Computed values

compound & symmetry & method & V/N [Å3/atom] \\
\hline
Mg2Ir5BeB2 & No. 127 & DFT (r2SCAN) & 12 \\
ScAuP2 & No. 129 & DFT (r2SCAN) & 17 \\